Computed values

formula & space group & system & theory & result \\
\hline
hexagonal TmZnIn & P6₃/mmc, no. 194 & - & r2SCAN & density of states N(E) averaged over approximately EF ± 0.2 eV 1.893 states/eV per atom; spin polarization ratio near the Fermi energy -74.97 %; largest single-site spin moment (m_max) 1.495 μB \\
cubic PdAgZnAl & F4̄3m, no. 216 & cell parameters taken from PdAgZnIn & PBEsol & density of states N(E) averaged over approximately EF ± 0.2 eV 0.297 states/eV per atom; avg. Fermi velocity vF 11.72 10⁵ m/s; GH 22.61 GPa; Young's modulus (Voigt–Reuss–Hill average) 61.93 GPa; elastic constant C11 89.14 GPa; elastic constant C12 73.95 GPa \\
γ-TiCu & P4/nmm & - & r2SCAN+D3(BJ)-ATM & density of states N(E) averaged over approximately EF ± 0.2 eV 0.576 states/eV per atom; avg. Fermi velocity vF 3.946 10⁵ m/s \\
tetragonal Co₅Al & P4/mmm, no. 123 & - & BEEF-vdW & density of states N(E) averaged over approximately EF ± 0.2 eV 1.065 states/eV per atom; spin polarization ratio near the Fermi energy -68.32 %; largest single-site spin moment (m_max) 1.704 μB \\